First-principles data

[r2SCAN with semicore states] amorphous In-Ga-Zn oxide (In:Ga:Zn = 2:1:1), Ga atom (bonded to 4 O at 1.84 to 1.93 Å), defect-free, quenched sample 6 (remark: such values missed their lab check; a learned potential made the glass): quadrupole coupling C_Q of ⁷¹Ga = 23.1 MHz
[HSE06 on r2SCAN geometries] amorphous InGaZnO4, Ga atom (bonded to 4 O; 3.50 Å from the defect) at an O vacancy (charge 0; the missing O was bonded to 3 In and 1 Ga; nearest metals In at 1.5 Å, In at 2.1 Å, Ga at 2.5 Å, In at 2.8 Å and Ga at 3.5 Å) (remark: such values missed their lab check; a learned potential made the glass): quadrupole coupling C_Q of ⁷¹Ga = -8.9 MHz
[HSE06 on r2SCAN geometries] amorphous gallium zinc oxide with an atomic Ga:Zn ratio of 1:1, Ga atom (bonded to 4 O at 1.78 to 1.89 Å), defect-free, quenched sample 1 (remark: such values missed their lab check; a learned potential made the glass): quadrupole coupling C_Q of ⁷¹Ga = -21.7 MHz
[HSE06 on r2SCAN geometries] a-In–Ga–Zn–O with cation ratio In:Ga:Zn = 2:3:1, Ga atom (with a share of the trapped electrons; neighbours O at 1.86, 1.92 and 1.94 Å; nearest metal In at 2.70 Å; 3.41 Å from the defect) at interstitial H (charge -1; as a hydroxyl; nearest metals Zn at 2.5 Å, Ga at 2.6 Å, In at 2.8 Å, In at 2.9 Å and In at 3.0 Å) (remark: such values missed their lab check; a learned potential made the glass; metals trap two of the electrons, and in HSE06 such forms are almost never as stable as charge +1; includes a lasting rearrangement of the glass): quadrupole coupling C_Q of ⁷¹Ga = -18.6 MHz, field-gradient asymmetry η = 0.16